Simulation summary

formula	system	theory	remark	vacuum level on the side the polarization points toward minus that on the opposite side [eV]
slab model of the orthorhombic Pca21 Hf0.5Zr0.5O2 (011) surface (free-standing, 8 cation layers)	polar axis c, Hf and Zr in alternate planes, with 1 × (O replaced by NH) on each face per 37 Å² cell, faces named by its polarization as cut	r²SCAN on r²SCAN+rVV10 geometries	not checked against measurements; the film left that phase as it relaxed, and what it became depends on the search; sensitive to the arrangement of H	-0.03
slab model of the orthorhombic Pca21 HfO2 (101) surface (free-standing, 8 cation layers)	polar along c, each face carrying 4 H2O per 36 Å² cell, with 1 H⁺ fewer on the positive face and 1 more on the negative face	PBEsol on r²SCAN+rVV10 geometries	not checked against measurements; some molecules are loosely bound and turn easily; sensitive to the arrangement of H	1.48
slab model of the orthorhombic Pca21 ZrO2 (001) surface (free-standing, 6 cation layers)	polar c axis, 1 NH3 adsorbed on each surface per 27 Å² cell, surfaces labeled by the as-cut polarization	LDA on r²SCAN+rVV10 geometries	not checked against measurements; the film left that phase as it relaxed, and what it became depends on the search; sensitive to the arrangement of H	0.00